DFT results

- aqueous-phase oxidation of Si(GeH₃)(SiH₃)(OH)-GeH₃ (a model cluster for SiGe) with H₂O₂ at the Si-Ge bond, stepwise oxidative pathway, 1 M etchant, 3 added explicit waters: r²SCAN-D4/SMD//B3LYP-D4 (remark: this method missed its lab check; the change with temperature is unreliable; ωB97M-V's barriers for Ge and SiGe are far above those from measured etch rates) log₁₀(k_TST/s⁻¹) per bond (80 °C, [etchant] = 1 M) 2.2
- initially bare α-quartz SiO2(0001), closed by siloxane bridges, after replacing 3.5 O per nm² by S, reaction O(surface) + 1/2 S2(g) → S(surface) + 1/2 O2(g), lateral cell area of 1.44 nm²: rev-vdW-DF2//r²SCAN+rVV10 (remark: not checked against measurements) ΔE_r averaged over coverage from 0 to this value 2.87 eV
- aqueous [Ru(C6H5O7)(H2O)3]⁻, octahedral, singlet, ligand bound by 1 alcohol OH and 2 carboxyl O, protonated at coordinated alcohol O; ligand, in any protonation state: citrate: B3LYP-D4/C-PCM with no outer waters ruthenium–carboxyl oxygen bond length 2.073 Å, interatomic distance between Ru and the ligand's alcohol OH 2.084 Å, r_min(Ru–O_water) 2.165 Å, max. ruthenium–water bond length r(Ru–O_w) 2.175 Å
- H₂O adsorbed on Ir(111) precovered with 2.5 Me-amd per nm², 1.61 nm² cell, Me-amd: N,N'-dimethylacetamidinate: r²SCAN+rVV10//rev-vdW-DF2 (remark: the same calculation in rev-vdW-DF2 missed its lab check on clean surfaces) E_ads (negative if bound) -0.62 eV
- 4H-SiC, complex of P at the C position and Mg at the Si position (P_C–Mg_Si), lowest-energy configuration for each charge state: DD-r²SCAN (remark: not checked against measurements) relaxation volume of the defect with charge 0 17.6 Å³, formation energy sensitivity to equibiaxial tensile strain in the (001) plane for the defect with charge 0, ∂E_form/∂ε -558 meV/%, strain sensitivity of the defect formation energy under [100] uniaxial tensile stress, signed minimum over orientations (q = 0) -248 meV/%, highest slope of formation energy vs. tensile strain among defect orientations, uniaxial stress along [100], charge 0 -210 meV/%
- cuprite (Cu₂O), Nb at the Cu position (Nb_Cu): DFT-r2SCAN (remark: the spin is unsure) unpaired electron count at charge 0 2, unpaired electron count at charge -1 1, unpaired electron count at charge -2 0.0, local magnetic moment on the Nb atom in charge state 0, within its PAW sphere 0.89 Bohr magnetons, local magnetic moment on the Nb atom in charge state -1, within its PAW sphere 0.34 Bohr magnetons
- ZnO, complex of the Zn vacancy and In at the Zn position (V_Zn–In_Zn), net spin moment: 1 μB for charge 0, 0 μB for charge -1: DD-r²SCAN (remark: such values missed their lab check) vertical emission energy for radiative electron capture at charge state 0 1.05 eV, E_opt (vertical), electron photoionization to the conduction band from charge -1 2.78 eV, vertical optical emission energy, defect to valence band, charge -1 before capture 0.57 eV, vertical photoionisation energy for hole release from charge state 0 2.30 eV
- GaEt3/Ta(110) (clean surface), intact molecule, surface coverage 0.81 nm^-2: rev-vdW-DF2 (remark: at best metastable, as a reacted form is lower in r2SCAN+rVV10) shortest Ga_ads–Ta_surf bond distance 2.76 Å
- CH3C(CH2)NC adsorbed on Ni/Si-terminated NiSi(111) precovered with 13.0 Si per nm², 1.16 nm² cell: r²SCAN+rVV10//rev-vdW-DF2 (remark: the same calculation in rev-vdW-DF2 missed its lab check on clean surfaces; the surface itself rearranges; the clean surface was searched harder than the layer) change in adsorption energy relative to the clean surface (positive = weaker binding) 1.07 eV
- Mo (Im-3m), C_i-H_i defect pair, separated by 3.58 Å, 1 host atom adjacent to both, 6 Mo around C, 4 Mo around H, 108-site supercell: RPBE on rescaled r²SCAN geometries (remark: not checked against measurements; the interaction reaches far, so further shells and periodic images may matter) E_bind (> 0 attractive, < 0 repulsive) 0.083 eV
- reaction Ti(N(CH₃)₂)4* → Ti(N(CH₃)₂)3* + N(CH₃)₂* on Si-terminated C54-TiSi₂(111) precovered with 13.2 H per nm², simulation cell of 1.82 nm² in the surface plane: r²SCAN+rVV10//rev-vdW-DF2 (remark: the same calculation in rev-vdW-DF2 missed its lab check on clean surfaces' barriers; the surface itself rearranges; the layer rearranges into a lower form than its reference; the layer has a lower arrangement that the search missed; counts from the reactant's rearranged layer; the top may be too high, as its layer is in a higher form than the reactant's; the search may have missed a lower arrangement of the layer; may include a further rebuilding of the surface) activation energy (E_a) relative to the adsorbed reactant state 1.31 eV
- monoclinic HfO₂, complex of Sn at the Hf position and Mg at the Hf position (Sn_Hf–Mg_Hf), q = -1, S = 1/2, approximately C1 symmetry: DD-PBE0 on HSE06 geometries (remark: this charge is never the stable one) total net spin on hafnium atoms -0.02 electrons, total net spin on magnesium atoms 0.00 electrons, total net spin on oxygen atoms 1.03 electrons, total net spin on tin atoms -0.01 electrons
- fluorinated α-Al2O3(0001), with 15.3 bridging F per nm², then modified (O replaced by 2 F: 2.2 per nm²), recoil ejection of AlF from the surface, surface-normal impulse toward the vacuum on all of AlF, linked to the slab by 4 Al–F bonds, its Al located 1.34 Å below the uppermost atom, 1.37 nm² cell at 0 K: r²SCAN molecular dynamics (remark: not checked against measurements) est. post-escape outward K.E. of AlF₂ (recoil energy 13.36 eV) 1.15 eV, est. post-escape outward K.E. of AlF₂ (recoil energy 13.76 eV) 1.75 eV, est. post-escape outward K.E. of AlF₂ (recoil energy 19.23 eV) 6.86 eV
- CH₃N(CH₂)CH₂CH₂N/Ni₂Al₃(10-11) (Al-terminated): rev-vdW-DF2 smallest bond length between C of the adsorbate and Al of the surface 2.06 Å, smallest bond length between N of the adsorbate and Al of the surface 2.01 Å, maximum C-N bond length within the adsorbate 1.53 Å, C-C bond length of the adsorbed species 1.52 Å
- Ge, complex of F in an interstitial position and substitutional S (Fᵢ–S_Ge), lowest-energy configuration for each charge state: DFT-r2SCAN relaxation volume in charge state +1 with the Fermi level at the valence band maximum 13.1 Å³, relaxation volume for q = +1, E_F at the CBM 20.5 Å³, rate of change of the formation energy with equibiaxial tensile strain in (001), charge +1, Fermi level at the top of the valence band -76 meV/%, dE_f/dε for uniaxial stress ∥ [110] (ε > 0 in tension, q = +1, E_F = E_VBM, min. over orientations) -51 meV/%, max. dE_f/dε over orientations (uniaxial stress ∥ [110], tensile ε > 0, q = +1, E_F = E_VBM) -24 meV/%
- Re(0001) with 3.8×10¹⁴ Cl/cm² on its terrace, etch step *ReCl2 + *Cl → ReCl3(g) (the Re is an adatom, and takes Cl from the terrace), lateral cell area of 1.05 nm²: r²SCAN+rVV10 (remark: not checked against measurements; a lower path may exist; the products lie above the transition state; the saddle covers only part of the step; the saddle may be that of another motion) activation energy 0.47 eV